DFT results

compound & space group & case & functional & remark & result \\
\hline
aqueous-phase conversion of [In(H$_{2}$O)$_{6}$]³⁺ to [In(C$_{9}$H$_{6}$NO)(H$_{2}$O)$_{4}$]²⁺ by uptake of C$_{9}$H$_{6}$NO⁻ and loss of 2 H$_{2}$O & - & ligand, in any protonation state: 8-hydroxyquinolinate & ωB97M-V/C-PCM//B3LYP-D4 with no outer waters & the same calculation in ωB97M-V/SMD missed its lab check; a structure keeps a stray imaginary mode & log K for binding at 25 °C 33.9 \\
clean Pd(110) & - & removal of one surface atom as Pd(g), 0.86 nm² slab cell & rev-vdW-DF2//r2SCAN+rVV10 & not checked against measurements; an upper bound; its electronic state is in doubt; r2SCAN+rVV10's magnetism here may be an artefact & removal energy at the easiest site found, with any ligands taken from the surface 4.26 eV \\
a-In–Ga–Zn–O with cation ratio In:Ga:Zn = 1:2:1 & - & O atom (neighbours Ga at 1.83 Å (which has 4 O), Zn at 1.89 Å (4 O), In at 2.05 Å (5 O)), defect-free, melt-quenched sample 2, broadened by 1 eV, energy scale aligned to the experimental peak of ZnO & LAK with a full core hole on r2SCAN geometries & not checked against measurements; a learned potential made the glass & O K-edge absorption intensity at the top of peak 1 of 4 (as a cross section) 0.47 Mb; X-ray absorption cross-section σ at the 2nd of 4 O K-edge peaks 0.97 Mb; absolute height of the 3rd of 4 oxygen K-edge absorption peaks 0.89 Mb; O K-edge absorption cross section at the 4th of 4 peaks 0.48 Mb \\
lutetium-doped ZrO$_{2}$, monoclinic P21/c polymorph, 6.25% cation-site substitution, 1.56% of O sites vacant as compensation & - & zero stress, one Zr$_{30}$Lu$_{2}$O$_{63}$ special quasirandom structure (SQS) & r2SCAN+rVV10 & - & effective coordination number (ECN) of Lu 6.3; average bond distance of Lu to its bonded neighbors 2.205 Å; effective coordination number (ECN) of Zr 6.6; average bond distance of Zr to its bonded neighbors 2.140 Å; effective coordination number (ECN) of O 3.4; average bond distance of O to its bonded neighbors 2.144 Å \\
reactant complex of the gas-phase protolysis Ni(tmeda)Cl2 + HCOOH → Ni(tmeda)(HCOO)Cl + HCl & - & triplet; tmeda: tetramethylethylenediamine & ωB97X-D3(BJ) & - & molar entropy at 298 K and 1 bar referenced to the isolated reactants -174.2 J/(mol K); sum of Hirshfeld charges on the atoms of the first reactant -0.05 e; net spin population on the first reactant fragment 1.96 \\
zinc blende GaP & F$\bar{4}$3m & $\mathrm{C_{i}}$ center, at the lowest point of the migration energy curve & DFT-HSE06 & not checked against measurements & minimum principal component of the elastic dipole tensor for q = 0 (positive = expansive) -5.2 eV; P$_{2}$ (q = 0), elastic dipole tensor eigenvalue with P$_{1}$ ≤ P$_{2}$ ≤ P$_{3}$ (positive for expansion) 5.2 eV; largest eigenvalue of the defect force-dipole tensor at charge 0 (positive when the defect expands the lattice) 15.3 eV \\
TiSi$_{2}$ & Fddd & randomly distributed O interstitials, N$_{defects}$/N$_{sites}$ = 2.9/100 & DFT-PBEsol & the interstitials may not be on their most stable site & density of states at the Fermi level 0.35 states/(eV atom) \\
amorphous HfO2 with 6.7 OH per nm² & - & surface O atom (bonded to Hf, and to Si of the adsorbate; accepting an H bond from O; 1.1 Å below the adsorbate-free surface's top heavy atom) beside reacted Si2Cl6 (split into Cl5Si2 (on O) and Cl (with no bond to the surface)), coverage 0.84 per nm² & r2SCAN ΔSCF on r2SCAN+rVV10 geometries & its lab check passed, but had no case like this; one small patch, and a learned potential made the glass; other products may be lower & BE(O 1s) relative to E$_{vac}$ of the surface prior to adsorption (single-line experimental calibration) 535.65 eV; ΔBE(O 1s) vs. the substrate peak 1.30 eV; O 1s BE shift from the substrate line (initial-state part only) 0.73 eV; O 1s final-state shift vs. the substrate line 0.57 eV \\
hydroxylated monoclinic ZrO2(-111), with 4.5 bridging OH per nm² & - & reaction O-H* + MoCl5 → O-MoCl4* + HCl at a full inhibitor layer of acetylacetone (enol) (bound by Hacac + OH* → C5H7O2* + H2O; 3.0 per nm²), 1.33 nm² cell & optB88-vdW//r2SCAN+rVV10 & not checked against measurements & overall reaction energy, separated reactants to separated products 0.19 eV \\
oxygen interstitial in a-Ga$_{2}$O$_{3}$ & - & site where the 0 charge state forms a peroxide anion, each O coordinated to two Ga, at 1.95 and 1.97 Å for one O and 1.91 and 2.03 Å for the other & DD-PBE0 & a learned potential made the glass; not checked against measurements, and a related check on crystals missed; one site in one model & trap depth E$_{c}$ − E$_{t}$ (0/-2) 2.11 eV; trap level E$_{t}$ − E$_{v}$ (0/-2) 2.77 eV \\
CCHCHC(a) → CHCHC(a) + C(a) on TiAl(110) (γ phase, Al-terminated) & - & - & harmonic transition-state theory on rev-vdW-DF2 & this method missed its lab check on barriers & log10 k$_{f}$(200 °C) in s⁻¹ -3.0; log10 k$_{f}$(300 °C) in s⁻¹ -0.3; log10 k$_{f}$(400 °C) in s⁻¹ 1.7; log10 of the reverse rate constant in s⁻¹ at 300 °C, per site at unit coverages 3.7 \\
clean Pt(111) & - & tetrakis(dimethylamido)hafnium adsorbed on a full inhibitor layer of aniline (bound by aniline → aniline*; 1.8 per nm²), less one molecule per cell,, A = 1.67 nm², P = 10 Pa & transition-state theory on rev-vdW-DF2//r2SCAN+rVV10 & not checked against measurements; with estimated vibrations & base-10 logarithm of the equilibrium fractional coverage of the intact adsorbate at 250 °C, without reactions -0.3 \\
ordered Hf$_{0.5}$Zr$_{0.5}$O$_{2}$ & Pc & $\mathrm{Ta_{Hf}}$ center, ordered alloy, lowest-energy configuration for each charge state & DD-r2SCAN & not checked against measurements & acceptor ionization energy (0/-1) 5.46 eV; rate of change with pressure of E$_{T}$ − E$_{V}$ for the (0/-1) level 20 meV/GPa; pressure coefficient of the energy separation from the (0/-1) level up to the CBM -6 meV/GPa \\
thermally activated (plasma-free) ALD of WSi$_{2}$ on tetragonal WSi$_{2}$(112) with Si termination, half-cycles in the order W(CO)$_{6}$, SiH$_{3}$Cl & - & doses: 10 Pa for 2 s then 100 Pa for 10 s, with 5 s purges & a mean-field microkinetic model on r2SCAN+rVV10//rev-vdW-DF2 (worse than guessing on published processes) & this model missed its lab check; growth from the precursor alone may be false; the model has no sink for the precursor's carbon, so any that stays limits growth; some by-products' volatility is assumed; saturation is unsure, as dense layers rebuild the surface; no growth of WSi2, with solid SiC favoured; that may be false, as this functional puts deposition too far uphill & net Si atom uptake per ALD cycle at 100 °C 0.00 atoms/nm²; net W atom uptake per ALD cycle at 100 °C 0.00 atoms/nm²; net Si atom uptake per ALD cycle at 200 °C 0.00 atoms/nm²; net W atom uptake per ALD cycle at 200 °C 0.00 atoms/nm² \\
HF-induced Si–H bond breaking in the silicon model cluster SiH(SiH$_{3}$)$_{2}$–H in water & - & 3 additional explicit H₂O, etchant at 1 mol L⁻¹, associative reaction path & LC-ωPBE-D3(BJ)/SMD//B3LYP-D4 & this method missed its lab check & reactant-complex free energy at 25 °C, referenced to the free reactants 28.2 kJ mol⁻¹; G(TS1) − ΣG(isolated reactants) at 25 °C (Si–F bond formation and 2 H transfers) 89.0 kJ mol⁻¹; Gibbs free energy of the intermediate (adduct) relative to the separated reactants at 25 °C 89.3 kJ mol⁻¹; ΔG$_{PC}$ relative to isolated reactants (T = 25 °C) -24.6 kJ mol⁻¹ \\
low-k organosilicate glass (SiCOH) with a 2:3 CH3:Si ratio (Si$_{27}$C$_{18}$O$_{45}$H$_{54}$ supercell) & - & one HCl molecule, bottleneck geometry for a single cell: centre to nearest atom of the empty glass 1.82 Å, shortest guest–glass separation H···H 2.24 Å & r2SCAN on r2SCAN+rVV10 geometries & not checked against measurements; the glass is a bond-switching model; a lower path may be missing & activation energy of permeability (peak of the lowest-barrier path across the glass, gas-phase reference) 0.27 eV; diffusion barrier (highest point on the lowest-barrier path through the glass, relative to the lowest-energy site) 0.51 eV \\